Simulation summary

Crystal, Symmetry, Theory, Bulk elastic modulus [GPa]
Rb4BeAs2, "R-3m, #166", SevenNet-l3i5 (machine-learned potential), 13
ordered Al0.5Ga1.5NP, "P3m1, #156", MACE-MPA-0 (machine-learned potential), 83
TaHf2W3, "P4/mmm, #123", hybrid DFT (HSE06), 199
Ag4HfTe3S, "Cm, #8", DFT (PBEsol), 47